Simulation summary

When Mg8Ni3Mn2O13 (P1) (double counting: following, kelvin: 600) is calculated with PBEsol+DMFT at 600 K, the magnetic ions' share of the states at the poorer edge of the gap by DMFT, taken as 0 if there is no gap or a wide band sets it is 30 %.
We ran a photodiode's simulation (drift-diffusion, with HSE06's gap and AMSET on r2SCAN's bands) on rhombohedral InB3O6 (R-3, no. 148) (wavelength: 193, thickness: 1200, diameter: 40, bias: 3, gap: HSE06, bands: semilocal) and found that its quantum efficiency at 193 nm is 94 % and its saturation current density is 547.6 A/cm².
When tetragonal TlLaIn4I4Br4 (I-4, no. 82) is calculated with DFT (r2SCAN), the density is 5.08 g/cm³, the energy above competing phases is 65 meV/atom and the cohesive energy is 2.91 eV/atom.
When ScSbO4 (Cmmm) is calculated with DFT (r2SCAN), the shear modulus is 100 GPa and the Young's modulus is 256 GPa.
When tetragonal Cu2HgO4 (I41/a, no. 88) (spin polarization neglected) is calculated with r2SCAN+U, the density is 8.38 g/cm³.
When tetragonal ordered Sn0.25Si0.75 (I-42d, no. 122) (temperature: 300) is calculated with Boltzmann equation in PET-MAD, on a structure that the potential relaxed and DFT didn't, the share of the lattice thermal conductivity that is tunnelling between modes at 300 K by the Boltzmann equation in a learned potential is 0.37 %, the share of the heat-carrying phonons' scattering that is by four-phonon collisions at 300 K by the Boltzmann equation in a learned potential is 6.6 %, the free path beyond which half of the heat is carried at 300 K by the Boltzmann equation in a learned potential is 1025.5 nm, the lattice thermal conductivity along a at 300 K by the Boltzmann equation in a learned potential is 41.42 W/(m K), the lattice thermal conductivity along b at 300 K by the Boltzmann equation in a learned potential is 41.42 W/(m K) and the lattice thermal conductivity along c at 300 K by the Boltzmann equation in a learned potential is 38.06 W/(m K).
When the (011) surface of orthorhombic Gd5Y3O12 (I212121, no. 24) is calculated with DFT (r2SCAN), the surface energy is 1.27 J/m².
We ran DFT (r2SCAN) on rhombohedral TiVH3 (R3m, no. 160) and found that its spin polarisation of the current, negative for the minority spin is 0.00 %, its lowest plasma frequency of any direction is 1.64 eV, its highest plasma frequency of any direction is 2.32 eV, its resistivity times mean free path is 29.5 10⁻¹⁶ Ω m², its resistivity times mean free path, along the best axis is 25.3 10⁻¹⁶ Ω m² and its resistivity times mean free path, along the worst axis is 44.2 10⁻¹⁶ Ω m².
We ran DFT (r2SCAN) on tetragonal Pa5Ni4In (P4/m, no. 83) and found that its spin polarisation of the current, negative for the minority spin is 0.00 %, its lowest plasma frequency of any direction is 2.28 eV, its highest plasma frequency of any direction is 3.91 eV, its resistivity times mean free path is 16.3 10⁻¹⁶ Ω m², its resistivity times mean free path, along the best axis is 10.2 10⁻¹⁶ Ω m² and its resistivity times mean free path, along the worst axis is 23.2 10⁻¹⁶ Ω m².
When triclinic CoTa9O24 (P1, no. 1) is calculated with r2SCAN+rVV10, the energy of formation is -2.97 eV per atom.
We ran DFT (r2SCAN) on hexagonal ScZr2 (P6/mmm, no. 191) (spin-orbit: if heavy) and found that its logarithmic mean energy of the phonons that couple in r2SCAN, with any correction for spin-orbit coupling is 13.9 meV, its London penetration depth without defects in r2SCAN, with any correction for spin-orbit coupling is 68 nm, its coherence length without defects in r2SCAN, with any correction for spin-orbit coupling is 33 nm, its spread of the superconducting gap over the Fermi surface in r2SCAN, with any correction for spin-orbit coupling is 95 % and its product of λ and the phonons' mean square energy in r2SCAN, with any correction for spin-orbit coupling is 206 meV².
When cubic ordered BeSe0.25S0.75 (P-43m, no. 215) is calculated with hybrid DFT (HSE06), the computed band gap is 3.55 eV.